Calculated properties

revTPSS predicts that Hf2TaFe8Al in P-4m2 has a net magnetization of 1.1 Bohr magnetons per atom.
DFT (r2SCAN) predicts that BaPt$_{2}$O$_{5}$ in C2/m (remark: the magnetic order is undecided) has a net magnetization of 0.0 Bohr magnetons per atom.
DFT (r2SCAN) gives LiAg$_{2}$F$_{6}$ in P3 (remark: the magnetic order is undecided) a net magnetization of 0.0 Bohr magnetons per atom.
DFT (r2SCAN) gives Ba$_{2}$NiIrO$_{6}$ in R$\bar{3}$m (remark: the magnetic order is undecided) a net magnetization of 0.3 Bohr magnetons per atom.
DFT (r2SCAN) predicts that NiPdCu$_{2}$ in P4/mmm has a net magnetization of 0.0 Bohr magnetons per atom.
r²SCAN+rVV10 gives Hf2TiN4 in Cmc21 a net magnetization of 0.0 Bohr magnetons per atom.
DFT (r2SCAN) predicts that Sr$_{3}$Nb$_{2}$CS$_{4}$ in P2$_{1}$/c has a net magnetization of 0.0 Bohr magnetons per atom.
r²SCAN+rVV10 gives TiVO$_{4}$(NO$_{3}$) in Pcca a net magnetization of 0.0 Bohr magnetons per atom.
DFT (r2SCAN) predicts that MgMn$_{2}$B$_{4}$ in Immm has a net magnetization of 0.0 Bohr magnetons per atom.
DFT (r2SCAN) predicts that NiAs-type CuSn has a net magnetization of 0.0 Bohr magnetons per atom.
DFT (r2SCAN) predicts that Ba2LuO5 in P-1 (remark: the magnetic order is undecided) has a net magnetization of 0.1 Bohr magnetons per atom.
r²SCAN+rVV10 predicts that Ca$_{8}$As$_{5}$S in I$\bar{4}$ has a net magnetization of 0.0 Bohr magnetons per atom.
DFT (r2SCAN) gives FeNi7 in P-6m2 a net magnetization of 1.0 Bohr magnetons per atom.
DFT (r2SCAN) predicts that CaFeIn in P2/m (remark: the magnetic order is undecided) has a net magnetization of 0.9 Bohr magnetons per atom.
r²SCAN+U predicts that FeMoO4 in I41md has a net magnetization of 0.0 Bohr magnetons per atom.
DFT (r2SCAN) predicts that Fe$_{3}$Te in P6$_{3}$/mmc has a net magnetization of 0.0 Bohr magnetons per atom.
r²SCAN+U+rVV10 gives CrMoF$_{7}$ in C2/c a net magnetization of 0.0 Bohr magnetons per atom.
DFT (r2SCAN) gives K$_{3}$CrH$_{7}$ in Fmm2 a net magnetization of 0.0 Bohr magnetons per atom.
r²SCAN+U gives spinel Cu$_{2}$GeO$_{4}$ a net magnetization of 0.0 Bohr magnetons per atom.
DFT (r2SCAN) predicts that Ca$_{2}$MoCu in Immm (remark: the magnetic order is undecided) has a net magnetization of 0.0 Bohr magnetons per atom.
DFT (r2SCAN) gives Nb$_{8}$C in P$\bar{3}$m1 a net magnetization of 0.0 Bohr magnetons per atom.
DFT (r2SCAN) gives BaB$_{2}$C$_{4}$ in Ama2 a net magnetization of 0.0 Bohr magnetons per atom.
DFT (r2SCAN) gives PdMoO$_{4}$ in Pc a net magnetization of 0.0 Bohr magnetons per atom.
r²SCAN+rVV10 gives Ni3In2Bi5 in P4/mmm a net magnetization of 0.0 Bohr magnetons per atom.
DFT (r2SCAN) predicts that Sr$_{3}$PtN$_{2}$S$_{2}$ in Cm has a net magnetization of 0.0 Bohr magnetons per atom.
DFT (r2SCAN) predicts that MgInN in I$\bar{4}$m2 has a net magnetization of 0.0 Bohr magnetons per atom.
DFT (r2SCAN) predicts that W$_{2}$ReOs$_{2}$C in P$\bar{6}$m2 has a net magnetization of 0.0 Bohr magnetons per atom.
DFT (r2SCAN) gives NaAuHfO3 in C2/c a net magnetization of 0.0 Bohr magnetons per atom.
r²SCAN+rVV10 gives InSnSiSb in Pm a net magnetization of 0.0 Bohr magnetons per atom.
r²SCAN+rVV10 gives WBi$_{3}$ in Cmce a net magnetization of 0.0 Bohr magnetons per atom.
r²SCAN+U predicts that InTiO$_{3}$ in Pbca has a net magnetization of 0.0 Bohr magnetons per atom.
r²SCAN+rVV10 predicts that Lu$_{2}$In$_{3}$P$_{5}$ in R$\bar{3}$m has a net magnetization of 0.0 Bohr magnetons per atom.